Calculated properties

With PBEsol on HSE06 bands+SOC, we obtain for KGeP [P3m1, #156] an electron mobility at 300 K (mean over directions) of 184.5 cm²/(V s), an electron mobility at 300 K (in the basal plane) of 224.5 cm²/(V s), an electron mobility at 300 K (along c) of 104.4 cm²/(V s), a hole mobility at 300 K (mean over directions) of 69.48 cm²/(V s), a hole mobility at 300 K (in the basal plane) of 20.57 cm²/(V s) and a hole mobility at 300 K (along c) of 167.3 cm²/(V s).
Calculations on LiPd2Si [Fm-3m, #225] with PBEsol yield a lowest optical phonon at the zone centre (negative if imaginary) of 146.1 cm⁻¹.
With HSE06+BSE, we obtain for Ca4ZnO5 [I4] (+1.8% shear strain between [001] and [110]) a refractive index at 589 nm with excitons of 2.047.
Calculations on Mg3ZnO4 [Pm-3m] with GW (G0W0 from r2SCAN) yield a theoretical smallest direct gap of 5.999 eV.
With SevenNet-l3i5 (machine-learned potential), we obtain for CrPd2Ni3P3 [Amm2, #38] a transverse speed of sound in a polycrystal of 1.967 km/s and an elastic Debye temperature of 289.3 K.
Calculations on Ba3GeN [Pm-3m, #221] with vdW-DF2 yield a lowest optical phonon at the zone centre (negative if imaginary) of 17.71 cm⁻¹.
With r2SCAN+rVV10, we obtain for HfSnSe4 [C2/m, #12] a lowest optical phonon at the zone centre (negative if imaginary) of 38.25 cm⁻¹.
Calculations on Ba2SrRuSe6 [I4/m, #87] with SevenNet-l3i5 (machine-learned potential) (remark: doubtful: the cell is unstable against strain in DFT) yield an elastic constant C11 of 48.13 GPa, an elastic constant C12 of 54.95 GPa, an elastic constant C13 of 19.75 GPa, an elastic constant C33 of 74.95 GPa and an elastic constant C44 of 8.56 GPa.
Calculations on AlIn3SnO8 [Cm, #8] with r2SCAN yield a highest zone-centre vibration of the computed cell of 777.9 cm⁻¹ and an energy of mixing from In4SnO8 and Al4SnO8 in the C2/m structure of 5.058 meV/atom.
Calculations on CaSnS2 [P4/mmm] (+3% biaxial strain in the (001) plane) with B3LYP yield an energy relative to the unstrained cell of 15.51 meV/atom and a mean in-plane stress, positive in tension of 3.230 GPa.
With vdW-DF-cx, we obtain for MgCd4Se5 [R3m, #160] (biaxially strained by -1.2% in the (0001) plane) a theoretical band gap of 0.69 eV.
Calculations on YSH [P63/mmc, #194] (biaxially strained by +1% in the (11-20) plane) with PET-OMat-S (machine-learned potential) yield an energy relative to the unstrained cell of 2.063 meV/atom and a mean in-plane stress, positive in tension of 1.964 GPa.
With r2SCAN+D3(BJ), we obtain for SrBi2SnO6 [R3, #146] (external pressure of 4 GPa) (remark: without LO-TO splitting) a highest zone-center phonon frequency of 620 cm⁻¹.
With r2SCAN, we obtain for RhAs2 [P21/c, #14] a volume of 17.5 Å³ per atom.
Calculations on Ti3Ir2NiAl3 [P-62m, #189] ((0001) in-plane biaxial strain of +4.5%, no out-of-plane cell relaxation) with r2SCAN yield a density of states within about 0.2 eV of the Fermi level of 0.314 states/eV per atom, an energy relative to the unstrained cell of 74.03 meV/atom and a mean in-plane stress, positive in tension of 16.07 GPa.
With PBEsol, we obtain for NaLiIn2Te4 [I-4, #82] a hole mass (harmonic mean over directions) of 0.401 m_e, a shear modulus (Hill average) of 6.86 GPa, a Young's modulus (Hill average) of 18.79 GPa, an elastic constant C11 of 31.67 GPa and an elastic constant C12 of 19.11 GPa.
Calculations on HfZrV2Ge2 [I4mm, #107] with MACE-MPA-0 (machine-learned potential) yield a formation energy of -0.63 eV per atom.
Calculations on Ba2HFCl2 [P-4m2, #115] with r2SCAN (remark: without LO-TO splitting) yield a highest zone-center phonon frequency of 845 cm⁻¹.
Calculations on TaNb5S6 [P-31m, #162] with LDA yield a density of states within about 0.4 eV of the Fermi level of 0.580 states/eV per atom and an energy of mixing from NbS and TaS in the P63/mmc structure of -2.092 meV/atom.
With r2SCAN+D3(BJ)-ATM, we obtain for Y3As2Bi [P-3m1, #164] (biaxially strained by +0.8% in the (0001) plane) a density of states within about 0.2 eV of the Fermi level of 0.150 states/eV per atom, an energy relative to the unstrained cell of 1.348 meV/atom and a mean in-plane stress, positive in tension of 1.022 GPa.
With PBEsol, we obtain for Ga2AlNAs2 [Cm, #8] a volume of 18.8 Å³ per atom.
With OFR2, we obtain for Mg2Si2PSb3 [C2] a formation energy of -0.14 eV per atom.
Calculations on Sc3LiAl2 [P4/mmm, #123] with vdW-DF3-opt1 yield a lowest optical phonon at the zone centre (negative if imaginary) of 108.1 cm⁻¹.
With SevenNet-l3i5 (machine-learned potential), we obtain for Ag3Sn4 [R-3m, #166] a lowest optical phonon at the zone centre (negative if imaginary) of 38.58 cm⁻¹.